Calculated properties

Sr2LaAg6 (10-10) (space group P6/mmm), 7.1 Å film / HISS / theoretical energy gap 0.0 eV
In2O3 (space group R-3) / HSE06 / theoretical energy gap 2.8 eV [measured: In2O3 (Ia-3): band gap 2.6 eV (298 K, indirect)]